Calculated properties

| Formula | Symmetry | Case | Theory | Remark | Result |
|---|---|---|---|---|---|
| electron-capture-induced dissociation of vapor-phase Ir(PF₃) into PF₃ and Ir⁻ | - | - | r2SCAN-D4//ωB97X-D3(BJ) | not checked against measurements | 0 K thermochemical threshold energy 1.24 eV |
| RhAl | Pm-3m | Co on Al's site at the antiphase boundary on (110), with a shift of 1/2[1-11], after sliding sideways from the ideal structure | r²SCAN | - | Bader charge on Co at the site closest to the fault plane 0.35 e; nearest-neighbour distance of Co at the site closest to the fault plane 2.57 Å; cobalt Bader net charge away from the fault (bulk-like site) 0.43 e; d_NN(Co) far from the fault 2.6 Å; relaxation volume far from the fault -0.4 Å3 |
| O_i in amorphous InGaZnO₄ with a low mass density of 5.53 g/cm³ | - | - | HISS | a learned potential made the glass; not checked against measurements, and a related check on crystals missed | site-to-site standard deviation of the 0/-2 thermodynamic transition level 0.32 eV; RMS deviation of E(0/-2) − E_V from its site average 0.38 eV |
| polar orthorhombic (Pca21) Hf0.5Zr0.5O2 with Nb on 6.25% of the cation sites and N on 3.12% of the anion sites | - | stress-free, one quasi-random Hf15Zr15Nb2O62N2 cell, uniform polarization reversal through the tetragonal structure | DFT-LDA | not checked against measurements | transition-state energy for polarization switching, relative to the initial polar state 51.6 meV per formula unit; energy of the switched state relative to the initial state, with the dopant sites unchanged -2.6 meV per formula unit; half the switched polarization along c 56.3 μC/cm² |
| the reaction NH3* + Cl* → NH2* + HCl* on Rh(111) precovered with 4.0 Cl per nm² | - | 1.01 nm² cell | rev-vdW-DF2 | this method missed its lab check on clean surfaces' barriers; an adsorbed state may be short-lived; only an estimate, as no saddle converged | reverse activation energy relative to the separately adsorbed products 0.22 eV |
| ordered Hf₀.₅Zr₀.₅O₂ | Pc | H interstitial, polar orthorhombic phase, Hf and Zr in alternate (001) planes, charge +1, atom: O with 1 H at 0.98 Å, 2 Hf at 2.16 to 2.26 Å and 1 Zr at 2.35 Å, 1.0 Å from the defect | HSE06 ΔSCF on r2SCAN geometries | such values missed their lab check | O 1s binding energy shift with respect to the corresponding site in the pristine bulk 2.60 eV; O 1s core-level shift with respect to the site-averaged pristine bulk value 2.36 eV |
| 4H-silicon carbide | - | O dopant on a C site next to a H interstitial, 4H polytype, charge 0, spin 1/2, on the quasi-cubic site of C, about C1 symmetry, nucleus: Si with 4 C at 1.88 to 1.89 Å, 2.96 Å from the atom with the most spin | DD-PBE0 on HSE06 geometries | this charge is never the stable one | local spin population from Voronoi analysis 0.033 electrons |
| SF₆ on 1 ML H-capped Si(110) (one H atop each top Si) | - | associative (non-dissociative) adsorption at 0.80 nm⁻² | RPBE-D3//r2SCAN+rVV10 | not checked against measurements | E_ad (negative values indicate attraction to the surface) -0.14 eV |
| ionizing collision of an electron with a free NbF₅(CO) molecule producing NbF₄(CO) + F⁺ + 2e | - | - | r2SCAN-D4//ωB97X-D3(BJ) | not checked against measurements | 0 K thermochemical threshold energy 22.84 eV |
| OH-terminated amorphous HfO₂ (6.7 OH nm⁻²) | - | bis(ethylcyclopentadienyl)ruthenium adsorbed, simulation cell cross-section 1.19 nm² | transition-state theory on ωB97M-V//r2SCAN+rVV10 | not checked against measurements; crowded by its periodic images; one patch of a glass that a learned potential made | Arrhenius E_des for intact molecular desorption at 250 °C 1.41 eV; 150 °C rate constant for desorption as the intact molecule, as log10(k/s⁻¹) 0.8; 250 °C rate constant for desorption as the intact molecule, as log10(k/s⁻¹) 4.0; 350 °C rate constant for desorption as the intact molecule, as log10(k/s⁻¹) 6.2; 450 °C rate constant for desorption as the intact molecule, as log10(k/s⁻¹) 7.7 |
| bare α-Al2O3(0001) | - | C atom (in C2H5; bonded to 2 H and C, and to Al of the surface) of reacted ZnEt2 (split into C2H5Zn (on O) and C2H5 (on Al)), coverage 0.73 per nm² | HSE06 ΔSCF on r2SCAN+rVV10 geometries | its lab check passed, but had no case like this; other products may be lower | BE(C 1s) relative to E_vac of the surface prior to adsorption (single-line experimental calibration) 287.79 eV |
| Ir(111)-(2×2) with 0.25 ML of O in fcc sites | - | intact adsorbed HfCl4, adsorbed at an areal density of 0.98/nm² | r2SCAN on r2SCAN+rVV10 geometries | - | adsorbate-modified work function 6.04 eV |
| t-phase ZrO₂ (P42/nmc) with 6.25% Lu (cation-site basis) and 1.56% compensating O vacancies (O-site basis) | - | lattice-matched to the polar phase's (001) plane under -2% biaxial strain, own minimum-energy orientation, cation disorder from a single Zr₃₀Lu₂O₆₃ SQS | r2SCAN+rVV10 | - | density 6.449 g/cc; effective frequency of the polar phonons 252 cm^-1 |
| pristine CoSi₂(111) terminated by a complete Si–Co–Si triple layer | - | C atom (bonded to O and Co; C-O 1.14 Å, C-Co 1.80 Å; one of 2 alike) of intact adsorbed Co(CO)3(NO), adsorbed at an areal density of 0.91/nm² | r2SCAN+rVV10 | at best metastable, as a reacted form is lower | z coordinate relative to the highest non-hydrogen atom of the slab without adsorbate 2.8 Å |
| CF₄ + clean bixbyite In₂O₃(111) system | - | associative (non-dissociative) adsorption at 0.56 nm⁻² | rev-vdW-DF2//r2SCAN+rVV10 | not checked against measurements | E_ad (negative values indicate attraction to the surface) -0.19 eV |
| 4H-SiC (space group P6₃mc) in which Sn replaces 6.25% of the C atoms (3.0×10²¹ cm⁻³) | - | periodically repeated neutral dopants, h site coordinated by 4 Si, r2SCAN lattice constants of the pristine host, site symmetry 3m, no SOC | TASK on r2SCAN geometries | not checked against measurements; another form is close in energy, and other methods may prefer it; the doped cell is a semimetal; the conduction band edge is ill-defined | energy of the lowest split conduction-band-edge level in the doped crystal relative to the undoped edge -3.092 eV; lowest-sublevel spectral weight of the split conduction band minimum (CBM) 9 %; shift with doping of the next-to-lowest level of the split conduction band minimum (CBM) -0.192 eV; unfolded spectral weight of the second-lowest component of the split conduction band minimum 38 %; doping-induced shift of the third-lowest sublevel of the split conduction band edge 0.490 eV; spectral weight of the third-lowest level into which the conduction band edge splits 39 % |